Computed values

SrTm2S4 (space group Pnma, #62), (001) facet, outermost layer S, subsurface S and Sr, from the bulk band edges
functional: DFT-r2SCAN
remark: 4f levels left out
ionization energy: 6.01 eV

zircon-type HfSiO4, titanium-on-hafnium substitution paired with a vacant hafnium site
functional: DFT-HSE06
remark: the host may rearrange around Ti_Hf–v_Hf(+1); the host may rearrange around v_Hf(+1)
binding energy (positive if they attract) (Ti_Hf(0) + v_Hf(+1) → Ti_Hf–v_Hf(+1)): 0.67 eV

Na2Ni(SO4)2·4H2O (space group P21/c), (011) surface, ending in half a plane of O over half a plane of O, half a plane of O and Na, from the bulk band edges
functional: r2SCAN+U
ionization energy: 7.66 eV

NbCrGe (space group P-62m, #189), dilute Mn dopant
functional: DFT-r2SCAN
remark: it replaces Cr
heat of solution at saturation: -0.10 eV
change of volume: 0.1 Å³ per solute atom
solute moment: 3.4 μB

Sb2TeSe2 (space group R-3m, #166), (01-15) facet, outermost layer Se, subsurface Sb2Te, from the bulk band edges
functional: r2SCAN+rVV10
ionization energy: 4.70 eV

monoclinic HfO2 (space group P21/c, #14), aluminum diffusing interstitially, triply positive
functional: DFT-r2SCAN
migration barrier (within the (1 0 0) plane): 2.44 eV
upper bound on the migration barrier (in all three dimensions): 2.80 eV

Ca2MgAs2 (space group Cmc21, #36), vacant arsenic site, at (0, 0.18, 0.75), Wyckoff 4a
functional: DFT-HSE06
transition level above valence band (+2/+1): 0.31 eV
transition level below conduction band (+2/+1): 1.58 eV
transition level above valence band (+1/0): 1.78 eV
transition level below conduction band (+1/0): 0.12 eV

anatase (TiO2), vacant titanium site paired with an interstitial hydrogen atom
functional: DFT-r2SCAN
binding energy (positive if they attract) (v_Ti(-4) + H_i(+1) → v_Ti–H_i(-3)): 1.11 eV